{"compound": "zinc-blende InSb", "space_group": "No. 216", "system": "(110)-oriented surface, 13.8 Å film", "method": "PET-OMat-S (machine-learned potential)", "E_surf [J/m^2]": 0.35}
{"compound": "monoclinic SnC3Si8", "space_group": "No. 8", "method": "PET-OMat-S (machine-learned potential)", "Debye temperature ΘD from the average sound velocity [K]": 454.5}
{"compound": "defect chalcopyrite Al2CdTe4", "space_group": "No. 82", "system": "point defect Li_Cd, 1 in 5", "method": "PBE", "remark": "doubtful", "net μ_spin per cell [μ_B]": 0.454, "maximum atom-resolved spin moment [μ_B]": 0.029}
{"compound": "Ga2AlInAs2BiSb", "space_group": "Pm", "method": "PBE+D3", "calculated band-gap energy [eV]": 0.00}
{"compound": "orthorhombic PbZnMnTi", "space_group": "No. 25", "system": "(110)-oriented surface, 9.4 Å film", "method": "PBE", "remark": "doubtful", "mean density of states in a window of roughly ±0.2 eV centred on EF [states/eV per atom]": 0.775, "degree of spin polarisation around EF [%]": -21.38, "maximum atom-resolved spin moment [μ_B]": 3.081}
{"compound": "2H-InCuO2", "space_group": "No. 194", "system": "(11-20)-oriented surface, 4.9 Å film", "method": "PBE", "remark": "doubtful: it includes the strain energy of another functional's geometry", "E_surf [J/m^2]": 1.03}
{"compound": "orthorhombic ordered Zr0.25Ti0.75O2", "space_group": "No. 21", "method": "rigid-ion Morse (force field)", "Debye temperature ΘD from the average sound velocity [K]": 548.0}
{"compound": "tetragonal GaAgS2", "system": "(110)-oriented surface, 8.0 Å film", "method": "PBEsol", "ionization potential (IP) [eV]": 5.98}
{"compound": "orthorhombic AlFeF5", "space_group": "No. 71", "system": "(100)-oriented surface, 5.4 Å film", "method": "PBEsol", "calculated band-gap energy [eV]": 0.00}
{"compound": "monoclinic ordered Hf0.8Ti0.2C", "space_group": "No. 12", "system": "point defect Mn_Hf (site 2 of 2), 1 in 12", "method": "r2SCAN", "remark": "doubtful", "substitution energy E_sub [eV]": 3.46}
{"compound": "SrCaBr4", "space_group": "R-3m", "system": "(11-20) surface, 5.2 Å film", "method": "HSE06@PBE", "ionization potential (IP) [eV]": 7.03}
{"compound": "trigonal Ge2Sb2Se5", "space_group": "No. 164", "system": "two-dimensional crystal, 1 layer", "method": "rSCAN", "ionization potential (IP) [eV]": 5.34}
{"compound": "hexagonal BiSnCu2", "space_group": "No. 187", "system": "(11-20)-oriented surface, 4.2 Å film", "method": "PBEsol", "remark": "doubtful", "mean density of states in a window of roughly ±0.2 eV centred on EF [states/eV per atom]": 0.396}
{"compound": "trigonal Mo2SSe2Te", "space_group": "No. 156", "system": "point defect Sb_Te, under +1.6% of biaxial strain in the (0001) plane, 1 in 4", "method": "LDA", "substitution energy E_sub [eV]": 1.00}
{"compound": "orthorhombic In4Cu", "space_group": "No. 68", "system": "(110)-oriented surface, 8.2 Å film", "method": "PBEsol", "WF [eV]": 4.00}
{"compound": "rhombohedral Al3ScO6", "space_group": "No. 146", "system": "point defect V_Al (q = 0) (site 3 of 3), 40-atom cell, from the pure elements", "method": "MACE-MPA-0 (machine-learned potential)", "formation enthalpy [eV]": 10.98}
{"compound": "rhombohedral Sn2KRbO3", "space_group": "No. 166", "method": "SevenNet-0 (machine-learned potential)", "formation energy per atom [eV/atom]": -1.47}
{"compound": "orthorhombic BIn3Sb2As2", "space_group": "No. 38", "method": "PBEsol", "cell volume per atom [Å³/atom]": 26.9}
{"compound": "monoclinic Ta3SeS3", "space_group": "No. 8", "method": "r2SCAN", "remark": "doubtful: it includes the strain energy of another functional's geometry", "formation energy per atom [eV/atom]": -1.01}
{"compound": "orthorhombic NiCoB", "space_group": "No. 69", "system": "(110)-oriented surface, 3.6 Å film", "method": "SevenNet-0 (machine-learned potential)", "E_surf [J/m^2]": 2.27}
{"compound": "tetragonal AlGa2PAs2", "space_group": "No. 119", "method": "PBEsol", "C13 [GPa]": 54.35, "C33 [GPa]": 116.9, "C44 [GPa]": 55.92, "polycrystalline Poisson's ratio ν (Hill average)": 0.253, "empirical Vickers hardness estimate [GPa]": 6.706, "longitudinal wave velocity of the polycrystalline aggregate [km s⁻¹]": 5.527}
{"compound": "orthorhombic NbW2TiSi4", "space_group": "No. 25", "system": "point defect Ti_W (q = 0) (next to 4 Nb, 6 Si and 2 W), 32-atom cell", "method": "r2SCAN", "mean density of states in a window of roughly ±0.4 eV centred on EF [states/eV per atom]": 0.410}
{"compound": "hexagonal ordered Si0.5Ge0.5", "space_group": "No. 187", "system": "point defect In_Si (next to 4 Ge), 25% In", "method": "PW91", "remark": "doubtful", "net μ_spin per cell [μ_B]": 0.182, "maximum atom-resolved spin moment [μ_B]": 0.064}
{"compound": "rhombohedral InScY2N4", "space_group": "No. 166", "system": "(11-20)-oriented surface, 8.4 Å film", "method": "PBE", "remark": "doubtful: it includes the strain energy of another functional's geometry", "E_surf [J/m^2]": 2.04}